DFT results

Compound; Space group; Theory; Imaginary dielectric function ε2 (interband only) at 3 eV; Imaginary dielectric function ε2 (interband only) at 5 eV
trigonal Sc₃Ru₂Zn; P3̄m1, trigonal; r2SCAN meta-GGA; 13; 9.7
orthorhombic Ta₆RhPt₅; Immm, orthorhombic; r2SCAN meta-GGA; 14; 11
monoclinic Cu₂InSi; P2₁/m, monoclinic; r2SCAN meta-GGA; 14; 6.2
monoclinic Ti₂NbC₂; C2/c, monoclinic; r2SCAN meta-GGA; 13; 11